hybrid DFT (HSE06) predicts that O-deficient site (V_O) with added H close to the a-ZrO2/a-SiO2 interface (d_int = 0.3 Å (in a-ZrO2, from interface #1)) (remark: one site in one model) has a net spin magnetic moment in charge state +1 of 0.00 μB, a distance from the H atom to its nearest bonded neighbor, Si, in the +1 charge state of 1.492 Å and an IAO charge of the H atom, charge state +1 of -0.22 e. hybrid DFT (HSE06) gives near-interface O vacancy in HfSiO4/Si(001) (lower Si(001) face, interface 2 with a-HfSiO4, site 2.9 Å into the HfSiO4, bonded to 3 Hf) (remark: one site in one model) a net spin magnetic moment in charge state +2 of 0.00 μB and a shortest Hf-Hf distance across the vacancy in charge state +2 of 3.36 Å. hybrid DFT (HSE06) predicts that Pt occupying a lattice site of Si with additional H near the interface between a film of Si4O5N2 and its Si(001) substrate (z = 3.4 Å into Si, with z = 0 at interface 1) (remark: one site in one model) has a net spin magnetic moment in charge state 0 of 1 μB and a largest atomic Hirshfeld spin population, on Pt, charge state 0 of 0.23 μB. hybrid DFT (HSE06) gives a normal As–As bond plus one extra H atom near the interface of Al2O3 with As-terminated GaAs(001) (1.0 Å below the upper Al2O3/As-terminated GaAs(001) interface (interface 1), in the GaAs) (remark: one site in one model) a net spin magnetic moment in charge state +1 of 0.00 μB, a distance from the H atom to its nearest bonded neighbor, As, in the +1 charge state of 1.519 Å and an IAO charge of the H atom, charge state +1 of 0.01 e. hybrid DFT (HSE06) gives near-interface Al vacancy in Al2O3/Al0.25Ga0.75N(0001) (Al0.25Ga0.75N (0001) Ga-face against Al2O3, interface 1, 0.8 Å into Al0.25Ga0.75N, site bonded to 3 N + 1 O) (remark: one site in one model) a net spin magnetic moment in charge state -1 of 2 μB, a smallest O-N spacing across the vacancy for defect charge -1 of 3.25 Å and a largest atomic Hirshfeld spin population, on N, charge state -1 of 0.76 μB. hybrid DFT (HSE06) gives C on O's site with added H near the interface of amorphous Al2O3 on β-Ga2O3(-201) (0.8 Å from interface 1 on the β-Ga2O3 side) (remark: one site in one model; the passivant doesn't stay bonded at the defect) a net spin magnetic moment in charge state +5 of 0.00 μB. hybrid DFT (HSE06) predicts that a Ga vacancy near the interface of HfO2 on GaN(0001) (3.5 Å into the GaN from interface 1, the Ga face, (0001), of GaN against HfO2, at a site bonded to 4 N) (remark: one site in one model; the defect moves or rebonds away from this site) has a net spin magnetic moment in charge state +4 of 1 μB, a shortest N-N distance across the vacancy in charge state +4 of 1.22 Å and a largest atomic Hirshfeld spin population, on N, charge state +4 of 0.34 μB. hybrid DFT (HSE06) gives an O monovacancy near the interface of Al2O3-capped, As-terminated In0.5Ga0.5As(001) (4.6 Å into the amorphous Al2O3 from interface 2, the lower As-terminated (001) face of In0.5Ga0.5As against Al2O3, at a site bonded to 3 Al) (remark: one site in one model) a net spin magnetic moment in charge state 0 of 0.00 μB and a shortest Al-Al distance across the vacancy in charge state 0 of 2.83 Å. hybrid DFT (HSE06) gives an O vacancy with added N near the interface of monoclinic HfO2(001) on amorphous SiO2 (5.9 Å into the monoclinic HfO2 from interface 1) (remark: one site in one model) a net spin magnetic moment in charge state -1 of 0.00 μB, a distance from the N atom to its nearest bonded neighbor, Hf, in the -1 charge state of 1.995 Å and an IAO charge of the N atom, charge state -1 of -0.86 e. hybrid DFT (HSE06) predicts that a-Al2O3/a-Si3N4 interface with a nearby nitrogen vacancy (2-coordinated site (all Si) in amorphous Si3N4, 4.1 Å away from interface 2) (remark: one site in one model; its rebonding leaves an atom further out short of a bond) has a net spin magnetic moment in charge state +3 of 0.00 μB and a shortest Si-Si distance across the vacancy in charge state +3 of 3.06 Å. hybrid DFT (HSE06) predicts that a V_N–H complex near the Si3N4/polar Al0.25Ga0.75N interface (site in Al0.25Ga0.75N, distance to interface 1 = 1.4 Å, Al0.25Ga0.75N(0001) metal face next to Si3N4) (remark: one site in one model) has a net spin magnetic moment in charge state -1 of 1 μB, a distance from the H atom to its nearest bonded neighbor, Ga, in the -1 charge state of 1.642 Å, an IAO charge of the H atom, charge state -1 of -0.14 e and a largest atomic Hirshfeld spin population, on Ga, charge state -1 of 0.21 μB. hybrid DFT (HSE06) predicts that P on Si's site with added H near the interface of nitrided SiO2 on the polar faces of 4H-SiC (5.8 Å into the 4H-SiC from interface 1, the Si face, (0001), of 4H-SiC against nitrided SiO2) (remark: one site in one model; the passivant doesn't stay bonded at the defect) has a net spin magnetic moment in charge state +2 of 0.00 μB. hybrid DFT (HSE06) gives an O dangling bond (backed by one Si) with F in place of the O near the interface of SiO2 on Si(001) (model 2) (d_int = 3.8 Å (in a-SiO2, from interface #2)) (remark: one site in one model) a net spin magnetic moment in charge state 0 of 0.00 μB, a distance from the F atom to its nearest bonded neighbor, Si, in the 0 charge state of 1.579 Å and an IAO charge of the F atom, charge state 0 of -0.54 e. hybrid DFT (HSE06) gives a Ge vacancy near the interface of SiO2 on Si0.75Ge0.25(110) strained to Si (2.8 Å into the Si0.75Ge0.25 from interface 1, at a site bonded to 4 Si) (remark: one site in one model) a net spin magnetic moment in charge state +1 of 1 μB, a shortest Si-Si distance across the vacancy in charge state +1 of 3.07 Å and a largest atomic Hirshfeld spin population, on Si, charge state +1 of 0.60 μB. hybrid DFT (HSE06) gives C on O's site with added H near the interface of amorphous HfO2 on amorphous In2O3 (2.3 Å into the amorphous In2O3 from interface 1) (remark: one site in one model) a net spin magnetic moment in charge state +5 of 0.00 μB. hybrid DFT (HSE06) gives a Si vacancy with added H near the interface of Si3N4 on Si(001) (3.8 Å into the Si from interface 1) (remark: one site in one model) a net spin magnetic moment in charge state +3 of 0.00 μB, a distance from the H atom to its nearest bonded neighbor, Si, in the +3 charge state of 1.515 Å and an IAO charge of the H atom, charge state +3 of -0.12 e.